Calculated properties

| crystal | system | theory | remark | result |
|---|---|---|---|---|
| silicon (100) surface, 2×1 dimer reconstruction, with one hydrogen atom on each dimer atom | reaction Si-H* + HfCp2Me2 → Si-Hf(C5H5)2Me* + CH4 (HfCp2Me2 = bis(cyclopentadienyl)dimethylhafnium), 1.18 nm² cell | HSE06-D3(BJ)//r²SCAN+rVV10 | not checked against measurements | reaction energy to the adsorbed products, relative to the separated reactants -1.55 eV; reaction energy from the separated reactants to the separated products -1.33 eV; by-product desorption energy 0.22 eV |
| β-Si3N4(0001) slab carrying 6.0 OH and 6.0 NH surface groups per nm² | reaction [C4H12NSi]* + Ru(tmm)(CO)3 → [C4H12NSi]Ru(tmm)(CO)2* + CO (Ru(tmm)(CO)3 = tricarbonyl(trimethylenemethane)ruthenium) at a full inhibitor layer of bis(dimethylamino)dimethylsilane (bound by SiMe2(NMe2)2 + H* → SiC4H12N* + C2H7N; 2.0 per nm²), less one molecule per cell,, 1.50 nm² cell | ωB97M-V//r²SCAN+rVV10 | not checked against measurements; the slab has a lower form | reaction energy to the adsorbed products, relative to the separated reactants 0.72 eV; reaction energy from the separated reactants to the separated products 0.73 eV |
| the reaction AlH(CH3)2Br* + TaBr4* → Al(CH3)2Br* + TaHBr4* on Al-terminated Al3Ta(110) | - | optB88-vdW//rev-vdW-DF2 | this method puts whole depositions too far uphill | energy change of the surface reaction, each species adsorbed on its own 0.16 eV |
| amorphous Al2O3 with 7.2 OH per nm² | reaction O-H* + B2H6 → O-B2H5* + H2, 1.11 nm² cell | HSE06-D3(BJ)//r²SCAN+rVV10 | not checked against measurements; one patch of a glass that a learned potential made; the slab has a lower form | E(separated products) − E(separated reactants), with the surface annealed -0.75 eV |
| a-HfO2 with an OH site density of 6.7 sites/nm² | reaction CH3S* + H* → MeSH at a full inhibitor layer of methanethiol (bound by MeSH + OH* → CH3S* + H2O; 3.3 per nm²), 1.19 nm² cell | HSE06-D3(BJ)//r²SCAN+rVV10 | r2SCAN+rVV10 missed its lab check on layers' densities and losses; one patch of a glass that a learned potential made | ΔE_rxn (adsorbed products) 0.87 eV; energy change of reaction, with the gaseous product released from the surface 2.34 eV; by-product desorption energy 1.47 eV |
| elementary step CH3CH2C(C)O* + O* → CH3CHC(C)O* + OH* on Mo(321) | - | r²SCAN+rVV10//rev-vdW-DF2 | not checked against measurements | energy change of the surface reaction, each species adsorbed on its own 0.53 eV |
| the reaction AlCpI2* → AlCpI* + I* on Al-terminated Al3Ti(110) | - | rev-vdW-DF2 | this method puts whole depositions too far uphill | energy change of the surface reaction, each species adsorbed on its own 0.05 eV |
| dissociation of adsorbed SiCHCH2 into CH2CH* and Si* on Al-terminated θ-CuAl2(001) | - | optB88-vdW//rev-vdW-DF2 | not checked against measurements | energy change of the surface reaction, each species adsorbed on its own -0.84 eV |
| COOH(a) → CO2(a) + H(a) on CoSi(100)-Co/Si | - | r²SCAN+rVV10//rev-vdW-DF2 | not checked against measurements; the slab's lower magnetic state isn't used | energy change of the surface reaction, each species adsorbed on its own 0.28 eV |
| reaction Ni(iPr-amd)2* → Ni(iPr-amd)* + iPr-amd* on Si-terminated NiSi2(111) | iPr-amd: N,N'-diisopropylacetamidinate | rev-vdW-DF2 | this method puts whole depositions too far uphill | energy change of the surface reaction, each species adsorbed on its own -1.87 eV |
| Mo(NH2)(HF)F5_ads → Mo(NH2)F5_ads + HF_ads on Mo2N(001) (β phase, Mo/N surface termination) | - | RPBE//rev-vdW-DF2 | this method puts whole depositions too far uphill | energy change of the surface reaction, each species adsorbed on its own -0.01 eV |
| silanol-terminated SiO2(101) in the α-cristobalite structure, αOH = 4.9 OH/nm² (single silanols only) | reaction O-GaMe2* + O3 → O-GaMe(CH2-OOOH)* (oxidant's insertion; following O-H* + GaMe3 → O-GaMe2* + CH4; the grafted Ga is bonded to one O and one OH of the surface), 1.63 nm² cell | r²SCAN+rVV10 | not checked against measurements | reaction energy relative to the separated reactants -2.19 eV; product energy referenced to the separated reactants, at the energetically preferred site found -2.27 eV |
| loss of one O atom from adsorbed IrO3 to the Ir(211) surface, leaving IrO2* and O* | - | rev-vdW-DF2 | this method puts whole depositions too far uphill | energy change of the surface reaction, each species adsorbed on its own -1.40 eV |
| loss of one H atom from adsorbed CH3NHCHCH2 to the Ni(111) surface, leaving CH3NHCCH2* and H* | - | RPBE//rev-vdW-DF2 | not checked against measurements | energy change of the surface reaction, each species adsorbed on its own 0.13 eV |
| reaction acac* → CH3C(CH)O* + CH3CO* on Ru(10-15) | acac: acetylacetonate | r²SCAN+rVV10//rev-vdW-DF2 | not checked against measurements | energy change of the surface reaction, each species adsorbed on its own -0.02 eV |
| B- and P-doped silica glass with B:P:Si = 3:2:14 (simulated as Si28B6P4O75) | reaction B-O + NH3 → B-NH2 + H-O of one molecule with one B-O bond, mean over 3 typical bonds | rev-vdW-DF2 on r²SCAN+rVV10 geometries | the same calculation in r2SCAN+rVV10 missed its lab check on reaction energies; the glass is a bond-switching model | product-state energy with the free molecule plus empty glass as the zero of energy (negative = more stable) 0.20 eV |
| the reaction Co(iPr-dad)2* → Co(iPr-dad)* + iPr-dad* on Si-terminated CoSi2(111) | iPr-dad: 1,4-diisopropyl-1,4-diazabutadiene | optB88-vdW//rev-vdW-DF2 | this method puts whole depositions too far uphill | energy change of the surface reaction, each species adsorbed on its own -3.02 eV |
| reaction WO2Cl2* + SiCl3* → WO2Cl* + SiCl4* on the Si-terminated tetragonal WSi2(112) surface | - | r²SCAN+rVV10//rev-vdW-DF2 | this method puts whole depositions too far uphill | energy change of the surface reaction, each species adsorbed on its own 0.61 eV |
| hydrogenated amorphous silicon carbon nitride (SiCN:H) with 39 at.% H (model composition Si36N22C28H54) | reaction Si-C + CH3OH → Si-OCH3 + H-C of one molecule with one Si-C bond, at one 1.89 Å bond picked as typical, with the attacked Si bonded to 3 N and 1 C, and the leaving C to 2 H and 2 Si at angles of 107°, 110° and 115° to the bond | r²SCAN+rVV10 | this method missed its lab check on reaction energies; the glass is a bond-switching model | product-state energy with the free molecule plus empty glass as the zero of energy (negative = more stable) 0.25 eV |
| elementary step Rh(CH3)Cl2* + H* → RhCl2* + CH4* on Rh(111) | - | RPBE//rev-vdW-DF2 | this method puts whole depositions too far uphill | energy change of the surface reaction, each species adsorbed on its own -0.45 eV |
| SiHOH* dissociation to SiOH* and H* on Mo/Si-terminated t-MoSi2(110) | - | optB88-vdW//rev-vdW-DF2 | not checked against measurements | energy change of the surface reaction, each species adsorbed on its own 0.14 eV |
| Nb(110) at a terrace loading of 3.3 F/nm² | etch step *NbOF2 + *F → NbOF3(g) (the Nb is an adatom, and takes F from the terrace), 1.23 nm² cell | RPBE//r²SCAN+rVV10 | not checked against measurements; its electronic state is in doubt | ΔEr for forming the separated products 1.79 eV; ΔE_rxn (to adsorbed products) 0.27 eV; E_des of the gaseous product 1.52 eV; E_rxn to the adsorbed product (lowest-energy configuration found) 0.09 eV |
| decomposition of adsorbed SiHCl2 to adsorbed SiHCl and adsorbed Cl on silicon-terminated TiSi(210) (indexed with b < c < a) | - | RPBE//rev-vdW-DF2 | not checked against measurements | energy change of the surface reaction, each species adsorbed on its own -0.14 eV |
| the reaction Ru(acac)3* + H* → Ru(acac)2* + Hacac* on Al-terminated RuAl(100) | Hacac: acetylacetone (enol), acac: acetylacetonate | r²SCAN+rVV10//rev-vdW-DF2 | this method puts whole depositions too far uphill | energy change of the surface reaction, each species adsorbed on its own -4.24 eV |
| hydrogen-passivated silicon (110) surface outside the reaction site | reaction GeH3* → GeH* + H2(g) (elimination from an adsorbed fragment; the group's H leaves with one of its own H atoms) at two bonded surface atoms (Ge-GeH3 and Ge-H), 1.25 nm² cell | r²SCAN+rVV10 | not checked against measurements; the surface rearranged as it relaxed | ΔE to the non-interacting products (reaction energy) 1.56 eV; reaction energy with products still adsorbed 1.46 eV; product desorption energy 0.11 eV |
| loss of one O atom from adsorbed CH3N(CH3)CHO to the Cu(111) surface, leaving CH3N(CH)CH3* and O* | - | rev-vdW-DF2 | not checked against measurements | energy change of the surface reaction, each species adsorbed on its own 1.34 eV |
| the reaction CH2NH* → CHNH* + H* on Si-terminated NbSi2(10-12) | - | r²SCAN+rVV10//rev-vdW-DF2 | not checked against measurements | energy change of the surface reaction, each species adsorbed on its own -0.05 eV |
| reaction Co(EtCp)2* + O* → Co(cyclo[C(CHCH3)CHCHCHCH])(EtCp)* + OH* on Co(0001) | - | rev-vdW-DF2 | this method puts whole depositions too far uphill | energy change of the surface reaction, each species adsorbed on its own -0.43 eV |
| hydroxylated monoclinic ZrO2(-111) facet bearing 4.5 bridging OH groups per square nanometer | reaction [C4H9O]* + Ru(tmm)(CO)3 → [C4H9O]Ru(tmm)(CO)2* + CO (Ru(tmm)(CO)3 = tricarbonyl(trimethylenemethane)ruthenium) at a full inhibitor layer of butanal (bound by butanal + H* → C4H9O*; 3.0 per nm²), 1.33 nm² cell | rev-vdW-DF2//r²SCAN+rVV10 | not checked against measurements; the separated products may be too high | reaction energy from the separated reactants to the separated products 1.61 eV |
| Cl transfer from ScCp2Cl* to AlI2* to form ScCp2* and AlClI2* on Al/Sc-terminated Al3Sc(111) | - | optB88-vdW//rev-vdW-DF2 | this method puts whole depositions too far uphill | energy change of the surface reaction, each species adsorbed on its own 0.09 eV |
| (100) ScF3 at the fivefold site | ligand transfer F* + HCl → Cl* + HF, which hands Cl to a top Sc atom (originally bonded to 5 F), 1.62 nm² cell | rev-vdW-DF2//r²SCAN+rVV10 | not checked against measurements | reaction energy from the separated reactants to the separated products 0.13 eV; energy of the adsorbed product state with respect to the separated reactants -0.34 eV; E_des of the gaseous product 0.47 eV |
| SiH3Cl* dissociation to SiH3* + Cl* on Si-terminated PtSi(011) (cell axes ordered b < a < c) | - | optB88-vdW//rev-vdW-DF2 | not checked against measurements | energy change of the surface reaction, each species adsorbed on its own -1.31 eV |